Computed values

crystal; symmetry; case; functional; remark; result
hexagonal germanium dioxide; -; F_O-Al_Ge, charge -1, spin 1/2, about C1 symmetry, nucleus: F with 1 Al at 1.73 Å, part of the defect, 2.29 Å from the atom with the most spin; r2SCAN on HSE06 geometries; "this charge is never the stable one; in a test radical the isotropic part was over 25% off the all-electron value"; "¹⁹F isotropic hfc constant 807 MHz; ¹⁹F dipolar hyperfine coupling T (A∥ = A_iso + 2T) 176 MHz"
the reaction Sc(N(CH3)2)3* → Sc(CH3NCH2)(N(CH3)2)2* + H* on Al/Sc-terminated Al3Sc(111) precovered with 15.3 Al per nm²; -; 2.03 nm² cell; harmonic transition-state theory on optB88-vdW//rev-vdW-DF2; "the same calculation in rev-vdW-DF2 missed its lab check on clean surfaces' barriers; the barrier may be far too high, as the path may not begin at the reactant's lowest pose; the surface itself rearranges; only an estimate, as no saddle converged; may be too fast, as any rise to the separated fragments isn't counted"; log₁₀ of the surface reaction probability per collision from the gas phase at 300 °C 0.0
amorphous Ga-Zn oxide (Ga:Zn = 2:1); -; "O atom (bonded to 2 Ga and 1 Zn; 3.47 Å from the defect) at an O vacancy holding one H (charge +1; as H on metal; the missing O was bonded to 2 Ga and 1 Zn; nearest metals Zn at 1.7 Å, Ga at 1.8 Å, Ga at 3.1 Å, Ga at 3.3 Å and Ga at 3.3 Å)"; DFT (r2SCAN); "not checked against measurements; a learned potential made the glass; without the cell's charged background, about 0.2 eV higher per unit of positive charge; with the core hole its sign may differ"; "initial-state contribution to the O 1s binding energy shift from the average over O atoms in the defect-free film -0.29 eV; defect-induced initial-state shift in the O 1s binding energy of the same atom -0.28 eV"
CH3CH2I* dissociation to CH2CH2I* + H* on PF3/Mo(110) with 3.6 PF3 species/nm²; -; cell cross-section 1.12 nm^2; rev-vdW-DF2; "the saddle is mainly another motion than the bond's breaking; further bonds break past the saddle"; "C–H distance in the transition state, breaking bond 1.12 Å; rigid-slab imaginary frequency at the first-order saddle point, given as a positive number 107 cm-1; net Bader charge of the adsorbate at the transition state -0.20 e; ZPE correction to Ea,fwd -0.08 eV"
Al(acac) adsorbed on Al-terminated Ni2Al3(10-11); -; acac: acetylacetonate; rev-vdW-DF2; -; "shortest Al-Al bond length at the adsorbate/surface interface 2.83 Å; smallest bond length between O of the adsorbate and Al of the surface 1.87 Å; smallest bond length between C of the adsorbate and Al of the surface 2.14 Å; d_max(C-C) within the adsorbate 1.52 Å; length of the longest Al-O bond within the adsorbed species 1.94 Å; length of the longest C-O bond within the adsorbed species 1.49 Å"
isolated W adatom on 2 ML of pseudomorphic Ru on Cu(111); -; -; RPBE; "the same calculation in r2SCAN+rVV10 missed its lab check on metal adatoms; the adatom is partly embedded, or the surface buckles under it; probably depends on the cell's size; the added element's arrangement is assumed"; E_ads (vs. isolated atom, negative = bound) -6.252 eV
Si(100)-2×1 fully terminated by H–Si–Si–H dimers; -; reaction Si-H* + SiMe3(NHSiMe3) → Si-NHSiMe3* + SiHMe3 (ligand's swap with surface hydrogen), slab area 1.18 nm² per cell; r2SCAN+rVV10; -; equilibrium length of the product's newly created Si-N bond 1.73 Å
the gas-phase dissociative ionization e⁻ + WCl4(OH) → WCl3(OH)⁺ + Cl + 2 e⁻; -; -; CCSD(T)//ωB97X-D3(BJ); not checked against measurements; 0 K thermochemical limit for the reaction 10.84 eV
I migration from CuI* onto adsorbed Al(N(CH3)2)2, leaving Al(N(CH3)2)2I* and Cu*, at the Al/Cu-terminated η2-CuAl(001) surface with axes b < c < a; -; -; rev-vdW-DF2; this method puts whole depositions too far uphill; reaction energy relative to isolated adsorbed species, without coadsorbate interactions 0.34 eV
H at an interstitial site in amorphous In-Y oxide (In:Y = 5:1 at. ratio); -; -; hybrid DFT (HSE06); "a learned potential made the glass; not checked against measurements; the RPA puts such levels lower in energy; some of its traps are shallow in r2SCAN, and may ionise in a larger cell"; "SD of the (+1/-1) CTL over sites 0.20 eV; SD of the (+1/-1) CTL over sites, with any downhill hop taken in both charge states 0.20 eV"
SiO2 on Si0.75Ge0.25(001) strained to Si; -; "Si atom (bonded to 3 Si at 2.35 to 2.54 Å; 2.1 Å from the defect's centre; 6.2 Å into the Si0.75Ge0.25 from the interface) at a Ge vacancy (charge 0; 7.7 Å into the Si0.75Ge0.25 from the interface) in a stack"; hybrid DFT (HSE06); "one small model of the interface; the alloy is an ordered stand-in"; IAO partial charge on Si in the ground state 0.01 e
amorphous Ga-Zn-O with Ga:Zn = 1:5; -; "Zn atom (bonded to 4 O; 2.67 Å from the defect) at interstitial H (charge +1; as a hydroxyl; nearest metals Zn at 2.5 Å, Ga at 2.5 Å, Zn at 2.5 Å, Zn at 2.6 Å and Zn at 2.7 Å)"; DFT (r2SCAN); "such values missed their lab check; a learned potential made the glass"; "C_Q(⁶⁷Zn) 32.0 MHz; asymmetry ηQ of the quadrupole coupling tensor 0.22"
CH3 adsorbed on Ru(0001) precovered with 1.9 chd per nm²; -; 1.59 nm² cell, chd: 1,3-cyclohexadiene; RPBE//rev-vdW-DF2; "the same calculation in rev-vdW-DF2 missed its lab check on clean surfaces; the clean surface's cell may differ in width"; adsorption energy difference from the bare surface (positive if weaker) 0.22 eV
zinc cluster containing 6 atoms, supported on titanium(0001); -; unreacted adsorbed state; r2SCAN+rVV10; "this method missed its lab check; a larger cell may hold a lower, longer shape; the slab's magnetism may be an artefact"; energy of the heaped or upright form relative to the flat-lying form 0.50 eV
the reactant complex of the gas-phase protolysis In(CH3O)Cl2 + CH3OH → In(CH3O)2Cl + HCl; -; singlet; PW6B95-D3(BJ)//ωB97X-D3(BJ); not checked against measurements; ΔH(298 K) relative to separated reactants -76.0 kJ mol⁻¹
wurtzite gallium nitride; P6_3mc, no. 186; S_N-Mn_Ga, charge +1, spin 2, about Cs symmetry, nucleus: Ga with 4 N at 1.93 to 1.96 Å, 2.95 Å from the atom with the most spin; hybrid DFT (HSE06); the isotropic part lacks core polarization; "⁶⁹Ga isotropic hyperfine coupling 13.4 MHz; b(⁶⁹Ga) (axial hf term, A∥ = a + 2b) 0.93 MHz"
amorphous Ta2O5 with a surface OH density of 4.7 nm⁻²; -; adsorbed product of the step O-H* + AlCl3 → O-AlCl2* + HCl, surface coverage 0.79 nm⁻²; r2SCAN on r2SCAN+rVV10 geometries; "one small patch, and a learned potential made the glass; the surface is metastable, as it has a lower form; the product may have lower forms"; change in vacuum level on adsorption (after minus before) 1.27 eV
Al(acac)I2 on the Al-terminated NiAl(100) slab; -; acac: acetylacetonate; optB88-vdW//rev-vdW-DF2; the same calculation in rev-vdW-DF2 missed its lab check; "surface binding energy of the adsorbate, Eb (negative if bound) -3.88 eV; ΔE_form, energy zero set by solid Al and CH4, H2O, HI and H2 gases -2.87 eV"
bare W(110) surface; -; "band of the W-O stretch of O bonded to Mo and W (mixed with the Mo-O stretch of O bonded to Mo and W; one mode per cell) at the reacting site after the step MoO2Cl2 → MoO2Cl* + Cl*, supercell cross-section 1.1 nm²"; r2SCAN+rVV10; "not checked against measurements; the product may have lower forms"; IR intensity per cell with the field normal to the surface 11 km/mol
reaction AlH3(N(CH3)3)* → AlH3* + N(CH3)3* on Al-terminated θ-CuAl2(001) precovered with 1.1 hfac per nm²; -; 1.83 nm² cell, hfac: hexafluoroacetylacetonate; harmonic transition-state theory on r2SCAN+rVV10//rev-vdW-DF2; "the same calculation in rev-vdW-DF2 missed its lab check on clean surfaces' barriers; the saddle has no imaginary mode on a rigid slab; may be too fast, as any rise to the separated fragments isn't counted"; "log10 of the forward rate coefficient in s⁻¹ at 200 °C 1.1; log10 of the forward rate coefficient in s⁻¹ at 300 °C 3.2; log10 of the forward rate coefficient in s⁻¹ at 400 °C 4.8; log10 of the reactive uptake coefficient at 300 °C, excluding site blocking by the layer 0.0"
SiCO glass without hydrogen (carbon content 9 at.%, represented by Si42C10O64); -; reaction Si-C + H2S → Si-SH + H-C of one molecule with one Si-C bond, at one 1.89 Å bond picked as typical, with the attacked Si bonded to 2 O and 2 C, and the leaving C to 4 Si at angles of 82°, 112° and 120° to the bond, before the molecule comes; r2SCAN+rVV10; the glass is a bond-switching model; "Bader charge on the attacked Si atom 3.03 e; partial charge (Bader) on the leaving C -2.74 e"
HfO2; Pca21; Al on Hf's site next to a vacancy of O, charge 0, spin 1/2, on the O site with 4 Hf at a mean 2.18 Å, about C1 symmetry, nucleus: O with 4 Hf at 2.12 to 2.22 Å, 2.21 Å from the atom with the most spin; r2SCAN on HSE06 geometries; the electron may be partly the host's own; "¹⁷O quadrupole coupling constant -1.45 MHz; Voronoi spin population of the atom 0.059 electrons"
outward migration of atomic chlorine at the aluminum-terminated (110) surface of Al3Ti; -; 1.4 Cl per nm², outward diffusion, most stable site at 2.15–5 Å depth to most stable site on the surface; RPBE on rescaled rev-vdW-DF2 geometries; "not checked against measurements; metastable, as a structure with a displaced host atom lies over 1 eV lower; the saddle leads to a state with a displaced host atom; not the effective barrier, as the route passes a lower minimum that would trap the atom"; energy of the saddle point relative to the starting site, without zero-point energy 0.02 eV
alpha-quartz silica; -; Ag_Si, total magnetization (μB): 1 for q = -2, 0 for q = -3, metastable minimum for q = -3; DD-r2SCAN; "an unsure charge correction; such values missed their lab check"; "reorganization energy in charge state -2, from the optimized geometry of charge state -3 2.11 eV; reorganization energy in charge state -3, from the optimized geometry of charge state -2 1.58 eV"
the aqueous reaction S(O)2(OH)(OOH) + SiH(SiH3)2(OSiH3) → H2SO4 + Si(OH)(SiH3)2(OSiH3); -; undissociated molecules at 1 mol/L in pure water, no explicit solvent; r2SCAN-D4/SMD//B3LYP-D4; checked against only a few measurements; G(products) − G(reactants) at 25 °C -441.3 kJ mol⁻¹
polar o-Hf0.5Zr0.5O2 co-doped on the cation sublattice with Sr (6.25%) and Nb (12.5%); -; zero stress, one Hf13Zr13Nb4Sr2O64 special quasirandom structure (SQS); hybrid DFT (HSE06); not checked against measurements; "lattice parameter a 5.283 Å; b-axis lattice parameter 5.057 Å; cell length c 5.111 Å"
Ga vacancy near the interface between HfO2 and GaN(0001); -; 6.1 Å deep into the GaN at interface 1 (Ga-face (0001) GaN vs HfO2), site with 4 N neighbours, Fermi energy at the GaN VBM, α-Ga as the Ga reservoir; HISS; "one site in one model; not converged with the cell's size; an unsure charge correction; a hybrid's energy for a metal is a doubtful reference; not checked against measurements"; "formation energy of the defect with charge q = -2 11.78 eV; formation energy of the defect with charge q = -3 13.91 eV"
Si-rich a-SiN:H with 13 at.% H (Si52N56H16 model); -; one Ar atom, at one cell's bottleneck, in a ring of 6 Si and 5 N atoms, centred 0.92 Å from the nearest atom of the undisturbed glass, closest contact Ar to N 2.52 Å; rev-vdW-DF2 on r2SCAN+rVV10 geometries; "not checked against measurements; the glass is a bond-switching model; bonds of the glass change"; "bottleneck energy of the easiest permeation path through the glass, relative to the permeant in vacuum 5.66 eV; diffusion activation energy ED (maximum along the most favourable pathway through the glass, measured from the most stable site) 5.45 eV"
amorphous In-Zn-O with In:Zn = 1:5; -; "Zn atom (bonded to 4 O; 3.78 Å from the defect) at interstitial H (charge -1; as a hydroxyl; nearest metals Zn at 2.3 Å, Zn at 2.5 Å, Zn at 2.5 Å, Zn at 2.5 Å and In at 2.8 Å)"; HSE06 on r2SCAN geometries; "such values missed their lab check; a learned potential made the glass; it may ionize in a larger cell; metals trap two of the electrons, and in HSE06 such forms are almost never as stable as charge +1; includes a lasting rearrangement of the glass"; C_Q(⁶⁷Zn) 11.6 MHz
Si-Ge bond oxidation in an aqueous medium with H2SO5 as the oxidizing agent (SiGe represented by a Si(GeH3)2(OH)-GeH3 cluster); -; nonconcerted oxidation, 3 additional explicit H₂O, 1 M preformed etchant complex; r2SCAN-D4/SMD//B3LYP-D4; "this method missed its lab check; the change with temperature is unreliable; ωB97M-V's barriers for Ge and SiGe are far above those from measured etch rates"; "log10 of the Eyring rate constant per bond (s⁻¹) at 80 °C and 1 M preassociated etchant -0.1; log10 of the Eyring rate constant per bond (s⁻¹) at 130 °C and 1 M preassociated etchant 0.4"
reaction Ni(acac)2* → Ni(CH3C(O)CHC(CH2)O)(acac)* + H* on Ni/Si-terminated NiSi(111) precovered with 7.8 Ni per nm²; -; 1.54 nm² cell, acac: acetylacetonate; r2SCAN+rVV10//rev-vdW-DF2; "the same calculation in rev-vdW-DF2 missed its lab check on clean surfaces' barriers; it binds differently on the clean surface"; ΔETS relative to the clean surface (gas-phase reference for both) 0.04 eV
beta-gallium oxide; -; Si_Ga-Ca_Ga, C1-symmetry pair on gallium sites with coordination numbers 6 and 4, Q = 0 e; HSE06 at r2SCAN's lattice; -; average distance between the defect Si atom and 4 neighboring O atoms 1.640 Å